## Sr-Ta co-doped m-HfO2 (P21/c), 6.25 cat% Sr and 12.5 cat% Ta, fully relaxed, single Hf26Ta4Sr2O64 SQS
HSE06 hybrid DFT results
remark: not checked against measurements
calculated energy band gap (counting any defect levels): 5.19 eV

## Si–C bond scission in Si(OH)3-CH3, a molecular model of low-k organosilicate glass, via acidic hydrolysis with H3O⁺ in water, 6 extra explicit H2O, [etchant] = 1 M, dissociative mechanism
LC-ωPBE-D3(BJ)/SMD//B3LYP-D4 results
remark: this method missed its lab check; no saddle was found, so a constrained structure stands in for it; probably too high, as the hydronium must stay beside the bond
ΔG of TS3 vs. separated reactants (Si-O bond forming, 3 H transfers, 25 °C): 151.2 kJ mol⁻¹

## amorphous oxide with a metal composition of In:Ga:Zn = 2:3:1, O atom (bonded to 2 Ga and 2 Zn; 3.89 Å from the defect) at an O vacancy holding one H (charge +1; as H on metal; the missing O was bonded to 2 In and 2 Ga; nearest metals Ga at 1.9 Å, Ga at 2.4 Å, In at 2.4 Å, In at 2.8 Å and In at 3.4 Å)
LAK on r2SCAN geometries results
remark: such values missed their lab check; a learned potential made the glass
C_Q(¹⁷O): 3.54 MHz

## amorphous gallium zinc oxide with an atomic Ga:Zn ratio of 2:1, O atom (bonded to 2 Ga and 2 Zn; 3.15 Å from the defect) at an O vacancy (charge +2; the missing O was bonded to 2 Ga and 1 Zn; nearest metals Zn at 2.2 Å, Ga at 2.9 Å, Ga at 3.4 Å, Ga at 3.4 Å and Zn at 3.4 Å)
HSE06 on r2SCAN geometries results
remark: such values missed their lab check; a learned potential made the glass; includes a lasting rearrangement of the glass
C_Q(¹⁷O): 2.82 MHz